When MgCd7SSe7 (P3m1) (-0.5% biaxial strain in the (0001) plane) is calculated with HSE, the out-of-plane strain normal to (0001) is 0.427 %. We ran r²SCAN on Ta2Nb2CN (P3m1) (-1% biaxial strain in the (0001) plane) and found that its out-of-plane strain normal to (0001) is 0.772 %. We ran r2SCAN+D3(BJ) on 2H-WSe2 (P63/mmc) (+2.25% biaxial strain in the (0001) plane) and found that its out-of-plane strain normal to (0001) is -0.900 %. We ran HSE on InAl5As3P3 (P3m1) (-1% biaxial strain in the (0001) plane) and found that its out-of-plane strain normal to (0001) is 0.522 %. We ran r²SCAN on potassium barium strontium iodide (K2BaSrI6) (R3) (-1.5% biaxial strain in the (0001) plane) and found that its out-of-plane strain normal to (0001) is 2.099 %. When ordered Sc0.5In0.5N (R-3m) (-1.5% biaxial strain in the (0001) plane) is calculated with GGA-PBEsol, the out-of-plane strain normal to (0001) is 0.807 %. When alpha-NaFeO2-type SrHfN2 (+1% biaxial strain in the (0001) plane) is calculated with r²SCAN, the out-of-plane strain normal to (0001) is -0.404 %. When As2SSe2 (R-3m) (-1.5% biaxial strain in the (0001) plane) is calculated with r2SCAN+D3(BJ), the out-of-plane strain normal to (0001) is 1.278 %. When scandium indium selenide (ScInSe2) (P63/mmc) (-1% biaxial strain in the (0001) plane) is calculated with HSE, the out-of-plane strain normal to (0001) is 0.544 %. When Cs2Y2S3Te (P3m1) (-4.5% biaxial strain in the (0001) plane) is calculated with r²SCAN, the out-of-plane strain normal to (0001) is 2.494 %. We ran GGA-PBEsol on ScIn2AlN4 (R3m) (+2% biaxial strain in the (0001) plane) and found that its out-of-plane strain normal to (0001) is -0.960 %. When hafnium titanium sulfide (HfTi2S6) (P-31m) (-1.5% biaxial strain in the (0001) plane) is calculated with r2SCAN+D3(BJ), the out-of-plane strain normal to (0001) is 0.622 %.